PBE0-D3(BJ)//ωB97X-D3(BJ) predicts that an intermediate species in the vapor-phase ligand exchange of MoF5 with Al(CH3)3 producing Mo(CH3)F4 and Al(CH3)2F (doublet, with both the old and the new bonds, off the path) (remark: not checked against measurements) has a ΔH(298 K) relative to separated reactants of -135.7 kJ/mol.
ωB97M-V//ωB97X-D3(BJ) gives the prereaction complex for Al(CH3)3(g) + SiH(OSiH3)3(g) → AlH(CH3)2(g) + Si(CH3)(OSiH3)3(g) (singlet; second reactant: a molecular model of a hydride; surface modeled: silica) (remark: not checked against measurements) a ΔH(298 K) relative to separated reactants of -60.1 kJ/mol.
PBE0-D3(BJ)//ωB97X-D3(BJ) predicts that the reactant complex of the gas-phase ligand exchange SiH3N(CH3)2 + AlI3 → SiH3I + Al(N(CH3)2)I2 (S = 0) (remark: not checked against measurements) has a ΔH(298 K) relative to separated reactants of -143.8 kJ/mol.
PBE0-D3(BJ)//ωB97X-D3(BJ) predicts that the product-side complex on the gas-phase ligand-exchange pathway from TaCl5 + Al(C2H5)3 to Ta(C2H5)Cl4 + Al(C2H5)2Cl (S = 0) (remark: not checked against measurements) has a ΔH(298 K) relative to separated reactants of -125.3 kJ/mol.
ωB97M-V//ωB97X-D3(BJ) gives the reactant complex of the gas-phase abstraction Ru(dmbd)(CO)3 + NH2 → Ru(CH3C(CH2)C(CH2)CH2)(CO)3 + NH3 (doublet; dmbd: 2,3-dimethylbutadiene) (remark: not checked against measurements) a ΔH(298 K) relative to separated reactants of -12.3 kJ/mol.
r2SCAN-D4//ωB97X-D3(BJ) gives the reactant adduct in the vapor-phase protolysis step GaF3 + HCOOH → Ga(HCOO)F2 + HF (S = 0) (remark: not checked against measurements) a ΔH(298 K) relative to separated reactants of -152.1 kJ/mol.
PBE0-D3(BJ)//ωB97X-D3(BJ) predicts that the reactant adduct in the vapor-phase protolysis step ScBr3 + N2H4 → Sc(NH2NH)Br2 + HBr (S = 0) (remark: not checked against measurements) has a ΔH(298 K) relative to separated reactants of -158.9 kJ/mol.
PBE0-D3(BJ)//ωB97X-D3(BJ) predicts that the reactant-complex minimum on the gas-phase potential energy surface for the oxidative addition Ru(CO)3 + CH3CH2I → Ru(C2H5)I(CO)3 (S = 0) (remark: not checked against measurements) has a ΔH(298 K) relative to separated reactants of -121.1 kJ/mol.
PW6B95-D3(BJ)//ωB97X-D3(BJ) predicts that the reactant complex of the gas-phase protolysis ScCl3 + H2O2 → Sc(OOH)Cl2 + HCl (singlet) (remark: not checked against measurements) has a ΔH(298 K) relative to separated reactants of -107.7 kJ/mol.
PBE0-D3(BJ)//ωB97X-D3(BJ) gives the reactant complex of the gas-phase oxidative addition Ru(tmm)(CO)2 + SiH2Cl2 → RuH(SiHCl2)(tmm)(CO)2 (singlet; tmm: trimethylenemethane) (remark: not checked against measurements) a ΔH(298 K) relative to separated reactants of -64.1 kJ/mol.
ωB97M-V//ωB97X-D3(BJ) predicts that the reactant complex of the gas-phase reaction Ru(chd)(CO)2 + SiH3NHSiH3 → RuH(N(SiH3)2)(chd)(CO)2 (singlet; second reactant: a molecular model of an imide bridge; surface modeled: silicon nitride; chd: 1,3-cyclohexadiene) (remark: not checked against measurements) has a ΔH(298 K) relative to separated reactants of -124.9 kJ/mol.
r2SCAN-D4//ωB97X-D3(BJ) gives the reactant complex of the gas-phase oxidative addition Rh(C2H4)Cp + HCl → RhH(C2H4)CpCl (S = 0) (remark: not checked against measurements) a ΔH(298 K) relative to separated reactants of -52.7 kJ/mol.
ωB97M-V//ωB97X-D3(BJ) predicts that the product complex of the gas-phase ligand exchange TaF5 + Al(CH3)3 → Ta(CH3)F4 + Al(CH3)2F (singlet) (remark: not checked against measurements) has a ΔH(298 K) relative to separated reactants of -145.5 kJ/mol.
ωB97M-V//ωB97X-D3(BJ) gives the exit-channel complex of the gas-phase TaCl5 + Si2Cl6 → Ta(SiCl3)Cl4 + SiCl4 silylation (S = 0) (remark: not checked against measurements) a ΔH(298 K) relative to separated reactants of 3.3 kJ/mol.
ωB97M-V//ωB97X-D3(BJ) gives the reactant complex of the gas-phase oxidative addition Ni(CO)3 + CH3OH → NiH(CH3O)(CO)3 (singlet) (remark: not checked against measurements) a ΔH(298 K) relative to separated reactants of -24.3 kJ/mol.
PBE0-D3(BJ)//ωB97X-D3(BJ) gives an intermediate of the gas-phase ligand exchange Cu(P(CH3)3)Cp + AlH3 → CuH(P(CH3)3) + AlH2Cp (singlet, with both the old and the new bonds) (remark: not checked against measurements) a ΔH(298 K) relative to separated reactants of -116.9 kJ/mol.
ωB97M-V//ωB97X-D3(BJ) gives the product complex of the gas-phase oxygen transfer CoCp(CO) + N2O → CoOCp(CO) + N2 (on the triplet surface) (remark: not checked against measurements) a ΔH(298 K) relative to separated reactants of -128.3 kJ/mol.
ωB97M-V//ωB97X-D3(BJ) gives the prereaction complex for the insertion SiHCl3(g) + SiH2(g) → SiH2ClSiHCl2(g) (S = 0) (remark: not checked against measurements) a ΔH(298 K) relative to separated reactants of -29.1 kJ/mol.
r2SCAN-D4//ωB97X-D3(BJ) predicts that the product complex of the gas-phase reaction Si(CH3)2(N(CH3)2)2 + Si(OCH3)(OSiH3)3 → Si(CH3)2(OCH3)(N(CH3)2) + Si(OSiH3)3(N(CH3)2) (singlet; second reactant: a molecular model of a methoxy group; surface modeled: silica) (remark: not checked against measurements) has a ΔH(298 K) relative to separated reactants of -31.5 kJ/mol.
ωB97M-V//ωB97X-D3(BJ) gives the gas-phase complex formed between ScCl3 and CH3CH(CH3)OH before protolysis releases HCl and leaves Sc(CH3CH(CH3)O)Cl2 (S = 0) (remark: not checked against measurements) a ΔH(298 K) relative to separated reactants of -152.2 kJ/mol.
PBE0-D3(BJ)//ωB97X-D3(BJ) predicts that the product complex of the gas-phase ligand exchange IrCl(CO)3 + AlH3 → IrH(CO)3 + AlH2Cl (singlet) (remark: not checked against measurements) has a ΔH(298 K) relative to separated reactants of -232.4 kJ/mol.
PBE0-D3(BJ)//ωB97X-D3(BJ) predicts that the product complex of the gas-phase oxygen transfer MoO2I2 + CO → MoOI2 + CO2 (S = 0) (remark: not checked against measurements; spin-contaminated) has a ΔH(298 K) relative to separated reactants of 23.4 kJ/mol.
PW6B95-D3(BJ)//ωB97X-D3(BJ) gives the product complex for the gas-phase protonolysis reaction Rh(CH2CHCH2)3 + H2O2 → Rh(CH2CHCH2)2(OOH) + CH3CHCH2 (S = 0) (remark: not checked against measurements) a ΔH(298 K) relative to separated reactants of -14.8 kJ/mol.
PW6B95-D3(BJ)//ωB97X-D3(BJ) (ωB97X-V for some structures) gives the gas-phase reactant complex for Ru(C6H6) + Si(OH)4 → RuH(OSi(OH)3)(C6H6) (triplet; second reactant: a molecular model of a silanol, in a model with no Si-H; surface modeled: silica) (remark: not checked against measurements) a ΔH(298 K) relative to separated reactants of -68.3 kJ/mol.